DFT results

| Compound | Case | Theory | Remark | Result |
|---|---|---|---|---|
| oxo-transfer reaction PtCl₂(CO)₂ + N₂O → PtOCl₂(CO)₂ + N₂ in the gas phase | - | ωB97X-D3(BJ) | a species has a lower, rearranged form | d(Pt–O) of the new bond in the first product 1.90 Å; Mayer bond order (MBO) of the newly formed Pt–O bond in the first product 0.93; first product's Hirshfeld charge on platinum 0.44 e |
| the gas-phase protolysis Pt(CH3O)Cl(CO)2 + CH3OH → Pt(CH3O)2(CO)2 + HCl | - | ωB97X-D3(BJ) | - | d(Pt–O) of the new bond in the first product 1.95 Å; Mayer bond order (MBO) of the newly formed Pt–O bond in the first product 0.74; first product's Hirshfeld charge on platinum 0.41 e; H-Cl distance (new bond, second product) 1.28 Å; H–Cl Mayer bond order in the second product (new bond) 0.99 |
| transition state of the gas-phase silylation Pt(acac)2 + SiH2Cl2 → Pt(SiHCl2)(acac) + Hacac | singlet path, step 1 of 2; Hacac: acetylacetone (enol), acac: acetylacetonate | ωB97X-D3(BJ) | - | Pt-O bond length (bond that breaks during the reaction) 1.99 Å; Mayer bond order of the reaction's scissile Pt–O bond 0.85; H-Si bond length (bond that breaks during the reaction) 1.57 Å; Mayer bond order of the reaction's scissile H–Si bond 0.75; Pt–Si separation for the bond created by the reaction 2.52 Å; MBO of the Pt–Si bond that forms in the reaction 0.46 |